## Rb + Tl system (two neutral atoms in free space), ΔE = E$_{pair}$ − ΣE_atom, lowest electronic state identified
scalar-relativistic ωB97M-V results
remark: not checked against measurements; lacks spin-orbit coupling, which matters here
interaction energy (1.8 Å apart): 13.80 eV
interaction energy (2 Å apart): 7.092 eV
interaction energy (2.2 Å apart): 3.574 eV
interaction energy (2.4 Å apart): 1.696 eV
interaction energy (2.6 Å apart): 0.710 eV
interaction energy (2.8 Å apart): 0.228 eV

## h-boron nitride, H$_{i}$–V$_{N}$, at the experimental lattice constants, -1 charge state, spin-1/2, near-Cs symmetry
PBEsol on HSE06 geometries results
net spin on all the B atoms: 0.85 electrons
net spin on all the H atoms: 0.04 electrons
net spin on all the N atoms: 0.11 electrons

## metallic silver (Ag) (Fm$\bar{3}$m), V$_{Ag}$
r2SCAN results
remark: the same calculation in PBEsol missed its lab check
relaxation volume: -5.6 Å³
slope of the formation energy with tensile biaxial strain in the (111) plane: 39 meV/%
slope of the formation energy with tensile strain under uniaxial stress along [100]: 5 meV/%

## β-Si3N4(0001) with 6.0 Si-H and 6.0 NH per nm², surface N atom (bonded to 3 Si; 1.6 Å below the surface's top heavy atom; one of 12 alike)
r²SCAN on r²SCAN+rVV10 geometries results
Bader charge of N (ground state): -2.32 e
Bader charge of N (with the core hole, counting its charge): -1.73 e
range of the initial-state N 1s shifts over the like atoms (highest less lowest): 0.05 eV

## gas-phase protolysis CuCl + CH3CH(CH3)OH → Cu(CH3CH(CH3)O) + HCl
ωB97M-V//ωB97X-D3(BJ) results
remark: this method missed its lab check on transition metals' reaction enthalpies
reaction enthalpy at 298 K: 121.9 kJ/mol
Gibbs energy of reaction at 100 °C and 1 bar: 127.8 kJ/mol
Gibbs energy of reaction at 200 °C and 1 bar: 129.8 kJ/mol
Gibbs energy of reaction at 300 °C and 1 bar: 131.7 kJ/mol
Gibbs energy of reaction at 400 °C and 1 bar: 133.6 kJ/mol

## monoclinic hafnium(IV) oxide (P2$_1$/c), Se$_{O}$, global-minimum configuration found for each charge state
HSE06 results
remark: not checked against measurements
change in formation energy at a hydrostatic volume change of -1.5% (charge 0): 122 meV
change in formation energy at a hydrostatic volume change of +1.5% (charge 0): -144 meV
change in formation energy at -2% biaxial strain in the (001) plane (charge 0): 745 meV
change in formation energy at +2% biaxial strain in the (001) plane (charge 0): -683 meV
change in formation energy at -1% strain under uniaxial stress along [100] (charge 0): 26 meV
change in formation energy at +1% strain under uniaxial stress along [100] (charge 0): -37 meV

## gas-phase dissociation Ga(iPr)2 → Ga(iPr) + iPr
CCSD(T)//ωB97X-D3(BJ) results
remark: not checked against measurements
bond dissociation energy at 0 K: 1.11 eV

## L12 Al3Zr (Pm-3m)
HSE06 results
remark: not checked against measurements
product ρλ of resistivity and mean free path (constant mean free path): 9.81 ×10⁻¹⁶ Ω m²

## bare Mo(110), MoCl5 adsorbed on a full inhibitor layer of HCOOH (bound by HCOOH → CHO2* + ½ H2; 7.2 per nm²), less one molecule per cell,, 1.54 nm² cell
optB88-vdW//r²SCAN+rVV10 results
remark: not checked against measurements
molecular adsorption energy (negative if bound): -2.27 eV

## dissociative attachment (e + MoO → Mo + O⁻, gas phase)
PBE0-D3(BJ)//ωB97X-D3(BJ) results
remark: not checked against measurements
thermochemical threshold energy at 0 K: 3.68 eV

## pristine m-ZrO$_2$($\bar{1}$11), ordered monolayer of the phosphonic acid C6H7O3P (R-PO(OH)2 → RPO3H* + H*, R = phenyl, H* on a surface anion), surface density 2.25 molecules per nm², 1 in each cell
optB88-vdW on rev-vdW-DF2 geometries results
remark: this kind of calculation missed its lab check; such changes were mostly too negative; protons moved, so the layer isn't quite the equation's product
change in work function on coating (the step in the vacuum level, with no band bending): -1.22 eV

## acetylacetonate dissociation into CH$_3$C(O)CHC(CH$_2$)O and H on the Ni/Si-terminated (111) surface of NiSi, acac: acetylacetonate
rev-vdW-DF2 results
C-H distance in the transition state (breaking bond): 1.50 Å
magnitude of the transition state's imaginary frequency (rigid slab): 1039 cm-1
net Bader charge on the adsorbate in the transition state: -2.67 e
zero-point correction to the forward barrier: -0.18 eV

## interstitial H in amorphous InGaZnO4 of low density (5.53 g/cm³), charge -1, as a hydroxyl whose O is bonded to In at 2.16 Å, In at 2.47 Å, In at 2.49 Å, with the next O 2.26 Å from H
r2SCAN results
remark: a learned potential made the glass; this method's wavenumbers just missed their lab check
harmonic O-H stretch wavenumber: 3638 cm-1
O-H bond length: 0.971 Å
Bader charge of H: 0.56 e

## clean Ru(0001) surface, HfCl4 adsorbed on a full inhibitor layer of aniline (bound by aniline → C6H6N* + ½ H2; 1.9 per nm²), less one molecule per cell,, 10 Pa gas pressure, 1.57 nm² cell
transition-state theory on optB88-vdW//r²SCAN+rVV10 results
remark: not checked against measurements; with estimated vibrations
log10 of the equilibrium fractional coverage by the intact molecule, ignoring reactions (250 °C): 0.0

## Al$_2$O$_3$ on In$_{0.5}$Ga$_{0.5}$As(001) (cation-term.), O atom (bonded to 3 Al at 1.78 to 1.83 Å; 2.5 Å from the defect's centre; 2.5 Å into the amorphous Al2O3 from the interface) at an O vacancy (charge 0; 3.3 Å into the amorphous Al2O3 from the interface) in a stack
PBEsol ΔSCF on HSE06 geometries results
remark: atoms' shifts narrowly missed their lab check; one small model of the interface; the alloy is an ordered stand-in
core-level O 1s binding-energy shift (relative to the same atom without the defect): -0.11 eV
initial-state part of the O 1s shift (relative to the same atom without the defect): 0.07 eV
final-state (screening) part of the O 1s shift (relative to the same atom without the defect): -0.18 eV

## gas-phase dissociative attachment (e + W(CO)$_5$ → CO + W(CO)$_4$⁻)
ωB97M-V//ωB97X-D3(BJ) results
remark: not checked against measurements
thermochemical threshold energy at 0 K: -0.03 eV

## amorphous Al2O3 on amorphous InGaZnO4, added F atom (bonded to 2 Al at 1.83 to 1.98 Å with an angle of 134°; 0.1 Å into the amorphous Al2O3 from the interface) at an O vacancy with added 2 F (charge 0; 0.5 Å into the amorphous Al2O3 from the interface) in a stack
HSE06 results
remark: one small model of the interface; includes a wider rearrangement of the stack; atoms move off their sites
intrinsic-atomic-orbital (IAO) charge of F (ground state): -0.52 e

## amorphous phase of In-Ga-Zn-O with 1:4:1 cation stoichiometry, O atom (bonded to 3 Ga and 1 Zn; to 3 Ga without the defect; 3.38 Å from the defect) at an O vacancy (charge 0; the missing O was bonded to 1 In and 2 Ga; nearest metals In at 1.1 Å, Ga at 1.5 Å, Ga at 3.2 Å, Ga at 3.3 Å and Ga at 3.4 Å)
r2SCAN results
remark: not checked against measurements; a learned potential made the glass; includes a lasting rearrangement of the glass; with the core hole its sign may differ
initial-state O 1s binding-energy shift (relative to its element's mean in the defect-free film): -0.03 eV
initial-state O 1s binding-energy shift (relative to the same atom without the defect): 0.28 eV

## Ru(EtCp)2 adsorbed on hydroxylated bixbyite Y2O3(111), with 3.1 bridging OH per nm², molecular adsorption, coverage 0.52 nm⁻²
r²SCAN+rVV10 results
deformation energy of the surface: 0.05 eV
deformation energy of the adsorbate: 0.02 eV
interaction energy of the deformed adsorbate and surface: -1.26 eV
nonlocal dispersion term of the adsorption energy: -0.67 eV

## an isolated pair of neutral He and W atoms, lowest electronic state found, the interaction energy over the bare nuclei's repulsion
scalar-relativistic r²SCAN results
remark: not checked against measurements; lacks spin-orbit coupling, which matters here
screening function (0.6 Å apart): 0.0402
screening function (0.7 Å apart): 0.0280
screening function (0.8 Å apart): 0.0198
screening function (0.9 Å apart): 0.0141
screening function (1 Å apart): 0.0100
screening function (1.1 Å apart): 0.00702

## H-covered Si(001)-2×1, reaction SnCl2(g) + H* → SnHCl2* (insertion in a surface bond) at a surface Ge atom next to Si, 2.36 nm² cell
rev-vdW-DF2//r²SCAN+rVV10 results
remark: not checked against measurements
activation barrier (from the adsorbed state): 1.41 eV
transition-state energy (relative to the separated reactants): 0.77 eV
reverse barrier: 1.27 eV
overall barrier (largest rise from any state to a later one): 1.41 eV

## AlHF$_2$* → AlHF* + F* on the Al-terminated Al$_3$Ti(110) surface
RPBE//rev-vdW-DF2 results
activation barrier from the adsorbed reactant: 0.58 eV
energy of the transition state relative to the gas-phase reactant: -0.75 eV

## amorphous indium gallium oxide with an atomic In:Ga ratio of 1:1, O atom (bonded to 1 In and 3 Ga; 3.07 Å from the defect) at an O vacancy holding one H (charge +1; as H on metal; the missing O was bonded to 3 In and 1 Ga; nearest metals Ga at 1.8 Å, In at 2.3 Å, In at 2.4 Å, Ga at 3.2 Å and In at 3.3 Å)
r2SCAN results
remark: such values missed their lab check; a learned potential made the glass; the sign means little, as η is near 1
quadrupole coupling C_Q of ¹⁷O: -2.96 MHz
field-gradient asymmetry η: 0.92

## the sublimation 1/3 Al3(NMe2)3H6(s) → AlC2H8N(g), molecular crystal, space group P21/c, 4 formula units per primitive cell
rev-vdW-DF2 results
remark: this method missed its lab check on differences between like compounds
change in zero-point energy on sublimation: -7.6 kJ/mol

## bare rutile TiO2(110), ligand transfer O* + CCl4 → O-CCl3* + Cl*, which hands Cl to a top Ti atom (originally bonded to 5 O), 1.15 nm² cell
r²SCAN+rVV10 results
remark: not checked against measurements; sensitive to the slab's thickness; the saddle may be that of another motion
activation barrier (from the adsorbed state): 1.15 eV
transition-state energy (relative to the separated reactants): 0.42 eV
overall barrier (largest rise from any state to a later one): 1.15 eV

## clean Cu(111) surface, reaction HfCl4 → HfCl3* + Cl* at a full inhibitor layer of butylphosphonic acid (bound by BuPO3H2 → PC4H10O3* + ½ H2; 5.4 per nm²), less one molecule per cell,, 1.48 nm² of surface per supercell
r²SCAN+rVV10 results
remark: not checked against measurements; the inhibitors move aside, over an unknown barrier; the reference layer relaxed to a lower form
reaction energy (from the separated reactants to the adsorbed products): -1.68 eV

## cobalt disilicide (CoSi$_2$), (335) surface plane, structure: fluorite (C1), reconstruction: none, vicinal to: (111), terrace termination: full Si-Co-Si layer, edge termination: lowest in PBEsol energy at mid-range μ, least coordinated atom: Si (CN 5), Si surplus over bulk and terraces: 1 per period
r²SCAN+rVV10 on rescaled PBEsol geometries results
remark: not checked against measurements
surface energy (chemical potentials midway between the pure elements' limits): 2.19 J/m²

## bixbyite diindium trioxide, Mg$_{In}$, In(C2) site, q = -1, without phonon-carrier scattering, n$_{def}$ = 1e20 cm⁻³
HSE06 (partly with r²SCAN force constants) + T-matrix and Boltzmann transport results
remark: the same calculation in r2SCAN missed its lab check on dopants that give free carriers; the defect's scattering is probably a little low
lattice thermal conductivity at 300 K (with only the defect's force-constant change): 12.3 W/(m K)

## clean (100) surface of TiN, reaction HfCp(OMe)3 → C8H13HfO3* + H* (by C-H scission, with the H going to the surface's N; HfCp(OMe)3 = (cyclopentadienyl)trimethoxohafnium), 1.16 nm² of surface per supercell
optB88-vdW//r²SCAN+rVV10 results
remark: r2SCAN+rVV10 missed its lab check on barriers; crowded by its periodic images
activation barrier (from the adsorbed state): 1.24 eV
transition-state energy (relative to the separated reactants): -1.92 eV

## the aqueous reaction Si(NH2)3(N(CH3)(SiH3)) + H2O → SiH3(NHCH3) + Si(OH)(NH2)3, undissociated molecules at 1 mol/L in pure water, no explicit solvent
LC-ωPBE-D3(BJ)/SMD//B3LYP-D4 results
remark: checked against only a few measurements
Gibbs energy of reaction at 25 °C: -44.5 kJ/mol

## monolayer of GeS isostructural with SnS, uniaxial strain ε = +2% (zigzag), other in-plane axis fixed, optimized from a polar initial guess
PBEsol results
remark: not checked against measurements
2D stress along the armchair axis (positive if tensile): 0.51 N/m
2D stress along the zigzag axis (positive if tensile): 1.04 N/m

## amorphous phase of In-Ga-Zn-O with 2:1:1 cation stoichiometry, O atom (bonded to 1 In and 2 Ga; 3.41 Å from the defect) at an O vacancy holding two H (charge 0; as two H on metals; the missing O was bonded to 2 Ga and 1 Zn; nearest metals Ga at 1.9 Å, Zn at 1.9 Å, Ga at 2.2 Å, Ga at 2.8 Å and In at 3.6 Å)
r2SCAN results
remark: not checked against measurements; a learned potential made the glass; includes a lasting rearrangement of the glass; with the core hole its sign may differ
initial-state O 1s binding-energy shift (relative to its element's mean in the defect-free film): 0.19 eV
initial-state O 1s binding-energy shift (relative to the same atom without the defect): 0.39 eV